Computed values

LDA gives Hf<sub>0.5</sub>Zr<sub>0.5</sub>O<sub>2</sub>:Y (Pca2₁, 6.25% cation-site substitution, 1.56% of O sites vacant for charge balance) ((001) film with ε<sub>xx</sub> = ε<sub>yy</sub> = +1% in the film plane, one Hf<sub>15</sub>Zr<sub>15</sub>Y<sub>2</sub>O<sub>63</sub> SQS supercell, homogeneous reversal, former spacer layers carrying the polarization afterwards and former polar layers acting as spacers) (remark: the same calculation in r2SCAN+rVV10 missed its lab check; real films switch at far lower fields) an intrinsic coercive field from max. dE/dP along the path, forward switching of 16.5 MV/cm and an intrinsic switching field from the maximum slope of the energy path, backward of 21.0 MV/cm.